DFT results

According to transition-state theory on rev-vdW-DF2//r²SCAN+rVV10, the reaction WCl5 → WCl5* (between the inhibitors) at a full inhibitor layer of bis(dimethylamino)dimethylsilane (bound by SiMe2(NMe2)2 → SiC4H12N* + C2H6N*; 1.3 per nm²) on bare (110) face of tungsten (1.48 nm² cell, gas at 10 Pa) (remark: not checked against measurements; from a constrained structure, not a true saddle; the adsorbed precursor is ionized, so this holds only at about one per cell; the top may be a constrained point on the way into the layer; with estimated vibrations) has a common logarithm of the net per-site reaction rate in s⁻¹ at 250 °C, competition from other reactions ignored of 4.1, a common logarithm of the net per-site reaction rate in s⁻¹ at 400 °C, competition from other reactions ignored of 4.0 and a common logarithm of the net per-site reaction rate in s⁻¹ at 550 °C, competition from other reactions ignored of 3.7. According to PBE0-D3(BJ), gaseous Al(nacnac)3 (nacnac: N,N'-dimethyl-2,4-pentanediiminato) has a d_min(Al-N), central atom to ligand of 2.003 Å, a longest Al–N distance from central atom to ligand of 2.058 Å, an intrinsic atomic orbital partial charge on the central aluminum of 1.01 e and a net Bader charge on the Al center of 2.53 e.